PBE gives the neutral Se<sub>i</sub> defect in ordered W<sub>0.5</sub>Mo<sub>0.5</sub>S<sub>0.5</sub>Se<sub>1.5</sub> in No. 8 (24 atoms per supercell) a theoretical largest energy gap near the Fermi level of 0.358 eV and a theoretical energy gap between occupied and unoccupied states of 0.358 eV.

r2SCAN predicts that the neutral V<sub>N</sub> defect (site 1 of 2) in Ga<sub>2</sub>NP in No. 156 (pure-element reservoirs, 32-atom supercell) has an E<sub>form</sub> of 2.84 eV.

PBEsol gives the neutral O<sub>i</sub> defect in SnCoNb in No. 119 (biaxially strained by -1.5% in the (001) plane, cell of 24 atoms) a largest host-atom relaxation distance of 0.181 angstrom.

PBEsol+D3(BJ) gives a (100) slab of ordered Ga<sub>0.25</sub>Al<sub>0.75</sub> in No. 11 (19.9 Å thin film) a work function Φ of 4.29 eV.

MACE-MPA-0 (machine-learned potential) predicts that ordered Mg<sub>0.5</sub>Zn<sub>2.5</sub>Ga<sub>0.5</sub>Al<sub>1.5</sub>O<sub>6</sub> in No. 8 has a cell volume per atom of 11.1 A^3/atom.

r²SCAN+rVV10 gives graphite (carbon) in No. 194 a cell parameter a of 2.457 angstrom, a c of 6.672 angstrom, a mass density of 2.287 g cm⁻³, a ⟨d<sub>NN</sub>⟩ of 1.419 angstrom and a mean interlayer distance of 3.336 angstrom. Experimentally, C (P63/mmc) has a = 2.46, c = 6.708 Å (2H graphite) and a density of 2.25 g/cm³ (graphite, fibre).

PBE predicts that a (10-10) slab of Al<sub>2</sub>Ru<sub>3</sub>Nb in No. 164 (7.5 Å thin film) has a density of states N(E) averaged over approximately E<sub>F</sub> ± 0.2 eV of 0.606 states/eV per atom.

PBE gives yttrium orthoniobate in No. 4 (remark: doubtful: it includes the strain energy of another functional's geometry) an E<sub>f</sub> of -3.06 eV atom⁻¹.